Calculated properties

[r2SCAN] 2H-WSSe, free-standing 2D crystal, 4-layer (remark: doubtful): E_vac − E_CBM = 5.81 eV
[rev-vdW-DF2] MoReS4 (Cc), free-standing 2D crystal, 1-layer-thick film: cleavage energy = 0.40 J m⁻²
[PBEsol] GeCu2O4 (Fddd), antimony incorporated on the copper sublattice, 1 out of 8 (remark: doubtful): substitutional energy = -0.22 eV
[PBE] α-cristobalite SiO2 (P4_12_12), (001) surface plane, 7.0 Å thin film: E_vac − E_VBM = 8.07 eV; vs measured: SiO2 (amorphous): ionisation energy 9.4 eV
[r²SCAN+rVV10] In2AlSb2As (P3m1) (remark: doubtful: it includes the strain energy of another functional's geometry): E_f = -0.26 eV atom⁻¹
[PBE] TiSn3O8 (R-3) (remark: doubtful: it includes the strain energy of another functional's geometry): E_f = -1.84 eV atom⁻¹
[SevenNet-0+D3(BJ) (machine-learned potential)] CdI2-type HfSe2, free-standing 2D crystal, 2-layer: cleavage energy = 0.47 J m⁻²
[r2SCAN] TaRuN (P4/nmm): mean density of states in a window of roughly ±0.2 eV centred on EF = 0.597 states/eV per atom
[LDA] GeSb2Se4 (R3m) (remark: doubtful: the gap is so narrow that the bands may be inverted): mh* (harmonic average over directions) = 0.148 m_0
[PBEsol] YNbPd (I4mm): E_f = -0.18 eV atom⁻¹
[PBEsol] ordered Pd2Ge0.5Si0.5 (P-6), zinc incorporated on the germanium sublattice (site 3 of 3), 1 out of 6: mean density of states in a window of roughly ±0.4 eV centred on EF = 0.288 states/eV per atom
[PBEsol] TaW3 (Fm-3m), (110) surface plane, 9.0 Å thin film: workfunction = 4.80 eV
[LAK] Bi2Sb4Te9, neutral vacancy on the tellurium sublattice (site 8 of 9) in a sheet, supercell of 30 atoms (remark: doubtful): E_vac − E_VBM = 4.92 eV
[PBE] full-Heusler Ni2MnSn, (110) surface plane, 6.3 Å thin film: net spin moment = 1.11 μB per atom
[MACE-MPA-0 (machine-learned potential)] Li2Sr2CTe (Pmn21) (remark: doubtful: it relaxed to a cell whose proportions differ from the given one's by over 8%; without LO-TO splitting): maximum zone-center phonon frequency (no LO-TO splitting) = 500 cm-1
[r2SCAN] HfSiTe (P4/nmm): calculated bandgap energy = 0.00 eV
[PBEsol] PbSnSSe (R3m), (11-20) surface plane, 4.2 Å thin film: surface energy = 0.23 J m⁻²
[r²SCAN+D3(BJ)] ZrNI (R-3m), neutral N vacancy, 24-atom cell, from the pure elements: ΔEf = 3.54 eV
[PBEsol] ordered Sb2Se0.5S2.5, free-standing 2D crystal (remark: doubtful): E_vac − E_VBM = 6.07 eV
[PBEsol] CdZrNi2In (Cmmm): cell parameter a = 9.520 Å, cell length b = 9.849 Å, lattice parameter c = 3.542 Å, ρ_calc = 8.716 g/cm³, nearest-neighbor distance averaged over all atoms = 2.572 Å, average distance d_avg from Cd to the 6 nearest atoms = 2.716 Å
[PBE] InBP2 (P3m1), (11-20) surface, 5.5 Å film: nearest-neighbor distance averaged over all atoms = 2.096 Å, distance between the top and bottom atomic planes of the slab = 4.326 Å, min. internuclear distance = 1.906 Å
[rigid-ion Morse (force field)] TiSiO4 (Cmmm): wavenumber of the lowest-lying optical phonon at the Brillouin zone centre (negative if imaginary) = 38.73 cm-1
[PBEsol+D3] Cd3Br4Cl2 (P-1): conduction-band effective mass = 0.29 m_0
[MACE-MPA-0 (machine-learned potential)] C49 HfSi2 (Cmcm), neutral O interstitial, 30-atom cell, Hf-rich: ΔEf = -1.28 eV
[r2SCAN] rock-salt BaO (Fm-3m), (001) surface, 11.0 Å film: E_vac − E_CBM = 0.70 eV; vs measured: BaO (Fm-3m): electron affinity 1.3 eV
[AM05] calcite-type InBO3 (R-3c), silicon incorporated on the boron sublattice, 1 out of 8 (remark: doubtful: it includes the strain energy of another functional's geometry): substitutional energy = 2.28 eV
[MS2] GeBiSbTe4 (R3m), free-standing 2D crystal, 1-layer-thick film (remark: doubtful): E_vac − E_VBM = 5.06 eV
[LAK] CuAl2-type Ta2Ni (I4/mcm): mean density of states in a window of roughly ±0.4 eV centred on EF = 0.802 states/eV per atom
[PBEsol] ordered Sn0.2Ge0.4Si0.4 (Cm): cell parameter a = 13.45 Å, cell length b = 4.063 Å, lattice parameter c = 9.960 Å
[PBEsol] ordered Sn0.75Ge0.25O2 (Cmmm), neutral vacancy on the tin sublattice (site 2 of 2), supercell of 24 atoms: calculated largest energy gap near the Fermi level = 0.922 eV, calculated highest occupied to lowest unoccupied eigenvalue gap = 0.000 eV
[PBE+D3(BJ)] zinc-blende GaN (F-43m), carbon incorporated on the nitrogen sublattice, 1 out of 16 (remark: doubtful: it includes the strain energy of another functional's geometry): substitutional energy = 3.83 eV
[PBE+D3(BJ)] TiSn2SSe5 (P3m1), antimony incorporated on the selenium sublattice (site 5 of 5), 1 out of 20: cell parameter a = 3.692 Å, lattice parameter c = 18.08 Å, average distance from the dopant site to its 3 nearest neighbors = 3.007 Å, relative change in volume per atom = 0.269 %